Task: estimate the r2SCAN+rVV10 result for Cd4TeSeS2 (space group I-42m, No. 121).
Answer: 4d orbital population per Cd atom (occupied states) 10, occupied Cd 4d band centre relative to the VBM -7.95 eV, 5s orbital population per Te atom (occupied states) 1.9, occupied Te 5s band centre relative to the VBM -10.50 eV, 5p orbital population per Te atom (occupied states) 5.1 and occupied Te 5p band centre relative to the VBM -1.62 eV

Q: What does r2SCAN give for Cu6AuZn2 (space group C2/m)?
A: The 3d orbital population per Cu atom (occupied states) is 9.8, the occupied Cu 3d band centre relative to E$_F$ is -3.07 eV, the 5d orbital population per Au atom (occupied states) is 9.8, the occupied Au 5d band centre relative to E$_F$ is -5.33 eV, the 3d orbital population per Zn atom (occupied states) is 10 and the occupied Zn 3d band centre relative to E$_F$ is -7.74 eV.

Q: What does r2SCAN give for Sr2Rh3PtGa4 (space group P-4m2)?
A: The 4p orbital population per Ga atom (occupied states) is 2.1 and the occupied Ga 4p band centre relative to E$_F$ is -3.04 eV.

Task: estimate the r2SCAN result for La$_3$Ag$_4$Au$_4$ (space group Immm).
Answer: 5d orbital population per La atom (occupied states) 2.2, occupied La 5d band centre relative to E$_F$ -2.58 eV, 4f orbital population per La atom (occupied states) 0.2, occupied La 4f band centre relative to E$_F$ -2.34 eV, 4d orbital population per Ag atom (occupied states) 9.8 and occupied Ag 4d band centre relative to E$_F$ -4.89 eV